Simulation summary

amorphous InGaZnO4 of low density (5.53 g/cm³), Ga atom (neighbours O at 1.80, 1.82 and 1.84 Å; H at 1.63 Å; nearest metal Zn at 2.93 Å; 1.58 Å from the defect) at an O vacancy holding one H (charge -1; as H on metal; the missing O was bonded to 1 In and 2 Ga; nearest metals Ga at 1.6 Å, In at 2.1 Å, Ga at 2.5 Å, Zn at 3.4 Å and In at 3.5 Å) by LAK ΔSCF on r2SCAN geometries (remark: not checked against measurements; a learned potential made the glass; metals trap two of the electrons, and in HSE06 such forms are almost never as stable as charge +1; includes a lasting rearrangement of the glass; without the cell's charged background, about 0.2 eV higher per unit of positive charge) -> Ga 2p BE shift vs. mean Ga BE of the defect-free film -0.43 eV